formula  symmetry  case  method  remark  surface energy γ [J/m^2]
cupromolybdite (Cu3Mo2O9)  -  (001)-oriented surface  r2SCAN  -  0.38
half-Heusler HfNiSn  -  (110)-oriented surface, non-spin-polarized  r2SCAN+rVV10  -  2.35
TeBrCl  P21/c, no. 14  (110)-oriented surface  r2SCAN+rVV10  -  0.20
rubidium bismuth sulfide (RbBiS2)  R-3m, no. 166  (10-17)-oriented surface  r2SCAN+rVV10  -  0.43
Mg2BiN  R-3m  (10-17) surface  r2SCAN+rVV10  -  0.81
Li2BaTe2  P-3m1  (01-13) surface  r2SCAN  -  0.32
SrZnAsF  P4/nmm, no. 129  (101)-oriented surface  r2SCAN+rVV10  -  0.84
mercury cadmium zinc telluride (Hg2Cd2ZnTe5)  Cm, no. 8  (11-4)-oriented surface  r2SCAN+rVV10  -  0.33
ilmenite NiTiO3  -  (01-15)-oriented surface  r2SCAN  -  1.22
Hf6NiGa2  P-62m  (20-21) surface, no spin  r2SCAN  -  2.07
intermetallic HoNiAl  P-62m, no. 189  (10-10)-oriented surface, non-spin-polarized  r2SCAN  -  1.60
intermetallic ZrPt8  I4/mmm, no. 139  (301)-oriented surface  r2SCAN  -  1.81
lead titanium oxide (Pb2Ti3O8)  C2/m, no. 12  (100)-oriented surface  r2SCAN+U  -  0.14
nickel aluminum oxide (NiAl2O4)  Imma, no. 74  (013)-oriented surface  r2SCAN+U  may be polar  1.75
MnIr2Ga4  R-3m  (11-20) surface  r2SCAN  -  1.37
TiVW2  Fm-3m  (111) surface  r2SCAN  -  3.02